Simulation summary

Calculations on the (100) surface of ZrRhAg2 in I4/mmm (5.7 Å film) with HSEsol yield a calculated bandgap energy of 0.00 eV. With HSE, we obtain for the (110) surface of SnPtO4 in I41md (4.6 Å film) a calculated bandgap energy of 2.11 eV. Calculations on the (010) surface of Pt3Si in C2/m (7.8 Å film) with HSE yield a calculated bandgap energy of 0.00 eV. Calculations on the (100) facet of Fe-Co-Pt-Ni compound FeCoPtNi in I-4m2, No. 119 (slab thickness = 5.5 Å) with HSE yield a calculated bandgap energy of 0.00 eV. With HSE, we obtain for the (010) facet of lanthanum ruthenium silicide LaRuSi2 in P2_1/m, No. 11 (slab thickness = 6.1 Å) a calculated bandgap energy of 0.00 eV. With HSE, we obtain for La3Rh2In3 in P-62m a calculated bandgap energy of 0.00 eV. Calculations on ordered W0.5Mo0.5S0.5Se1.5 in P2/m, No. 10 with MS1 yield a calculated bandgap energy of 1.07 eV. Calculations on the potassium nickel oxide K2NiO2 in I4/mmm, No. 139 with HISS yield a calculated bandgap energy of 4.76 eV. With HLE17, we obtain for the (100) facet of ordered Mg0.5Cd0.5S in P-4m2, No. 115 (slab thickness = 18.3 Å) a calculated bandgap energy of 2.99 eV. Calculations on the Pd-Al compound Pd6Al in R-3, No. 148 with HSE yield a calculated bandgap energy of 0.00 eV. With HSE, we obtain for the (10-10) facet of Pd-Cu-Ga compound Pd4Cu3Ga2 in P-3m1, No. 164 (slab thickness = 10.9 Å) a calculated bandgap energy of 0.00 eV. With HSE, we obtain for GaFe3N4 in P-43m (remark: doubtful: a missing or small moment may come from starting with too little spin, or none) a calculated bandgap energy of 0.00 eV. Calculations on the Fe-Co compound Fe3Co2 in I4/mmm, No. 139 with HISS yield a calculated bandgap energy of 0.00 eV. Calculations on the (11-20) surface of Sc4Zn3Al in R-3m (4.7 Å film) with HSE yield a calculated bandgap energy of 0.00 eV. With GGA-PBEsol, we obtain for the (100) facet of cesium silver copper bromide Cs2AgCuBr6 in I4/mmm, No. 139 (slab thickness = 11.1 Å) a calculated bandgap energy of 0.26 eV. With HSE, we obtain for the (001) facet of Fe-Au-Zn compound FeAuZn in P4/nmm, No. 129 (slab thickness = 9.5 Å) a calculated bandgap energy of 0.00 eV. With HSE, we obtain for the (100) surface of Ta5Co in C2/m (14.4 Å film) a calculated bandgap energy of 0.00 eV. Calculations on the yttrium scandium zirconium nitride Y2ScZr3N6 in C2/m, No. 12 with GGA-PBEsol yield a calculated bandgap energy of 0.00 eV. With GGA-PBEsol, we obtain for Zr2RuGe2 in P4/mbm a calculated bandgap energy of 0.00 eV. Calculations on the Co-Ag compound Co2Ag in P-3m1, No. 164 with HSE yield a calculated bandgap energy of 0.00 eV. Calculations on the Mn-Pt-Sn compound MnPt2Sn4 in R-3m, No. 166 with HSE yield a calculated bandgap energy of 0.00 eV. Calculations on the (100) surface of Hf2Ti2BiSb in I4mm (7.9 Å film) with HISS yield a calculated bandgap energy of 0.00 eV. Calculations on Mg2Si in Fm-3m with HSE yield a calculated bandgap energy of 0.58 eV. Experimentally, it has a band gap of 0.77 eV (cubic). Calculations on an ultrathin sheet of SbSe2 in P-3m1, No. 164 (5 ML) with HISS yield a calculated bandgap energy of 0.00 eV. With vdW-DF3-opt1, we obtain for a thin (110)-oriented layer of Ru-Rh-Al compound Ru4RhAl5 (slab thickness ca. 9 Å, Miller indices {310} in the underlying cubic lattice, In substitution at the outermost Al positions) a calculated bandgap energy of 0.00 eV. With HSE, we obtain for the (110) surface of AgAuSn in F-43m (6.8 Å film) a calculated bandgap energy of 0.00 eV. Calculations on a thin (001)-oriented layer of Ni-Cu compound NiCu (thickness ≈ 12 Å, Ru substituted for the outermost Cu) with GGA-PBEsol yield a calculated bandgap energy of 0.00 eV. With HSE, we obtain for MgCeSn2 in I-42m a calculated bandgap energy of 0.00 eV. With HSE, we obtain for the Ti-Ag compound Ti2Ag in I4/mmm, No. 139 a calculated bandgap energy of 0.00 eV. Calculations on the (010) facet of Ta-Ni-Ga compound TaNi4Ga in C2/m, No. 12 (slab thickness = 7.8 Å) with r²SCAN+rVV10 yield a calculated bandgap energy of 0.00 eV. Calculations on ordered Sr1.5Ca0.5ScAg4Ge3 in Fmm2, No. 42 with HSE yield a calculated bandgap energy of 0.00 eV. Calculations on the (101) surface of SrRh2Sn2 in I4/mmm (4.1 Å film) with r²SCAN+SOC yield a calculated bandgap energy of 0.00 eV.